Computed values

At the r²SCAN level, Be-substituted polar orthorhombic Hf₀.₅Zr₀.₅O₂ with Be on 3.12% of cation sites and 1.56% of the O sites vacant to compensate it (coherently strained (111) film, 0% biaxial, disorder represented by one Zr₁₆Hf₁₅BeO₆₃ quasirandom cell, single ferroelectric domain, 1-axis long, 3-axis parallel to the fluorite-referenced polarization) (remark: not checked against measurements) shows a piezoelectric constant e33 of -1.23 C/m², a piezoelectric constant e31 of -1.61 C/m², a piezoelectric constant e32 of -1.51 C/m², a piezoelectric constant e15 of -0.24 C/m² and a piezoelectric constant e24 of 0.67 C/m².
At the harmonic transition-state theory on rev-vdW-DF2 level, the H-transfer step from adsorbed NHNH to the Mo(321) surface, NHNH* → NHN* + H* (remark: this method missed its lab check on barriers) shows a log10 of the forward rate constant in s⁻¹ (200 °C) of 3.9, a log10 of the forward rate constant in s⁻¹ (300 °C) of 5.5, a log10 of the forward rate constant in s⁻¹ (400 °C) of 6.7, a log10 of the backward rate constant in s⁻¹ (300 °C, per site at unit coverages) of 0.1 and a log10 of the reaction probability per collision from the gas (300 °C) of 0.0.
According to HSE06, the point defect Mgᵢ in tetragonal lead titanium oxide (remark: a lower state may be missing; the host's gap is unsure; this method missed its lab check) has a transition level above valence band (+2/+1) of 2.66 eV and a transition level below conduction band (+2/+1) of 0.49 eV.
At the PBE0-D3(BJ) level, the gas-phase reaction ZrCl3(NHiPr) → ZrHCl3 + HN=CMe2 (remark: not checked against measurements) shows a reaction enthalpy at 298 K of 222.8 kJ/mol and a reaction entropy at 298 K and 1 bar of 174 J/(mol K).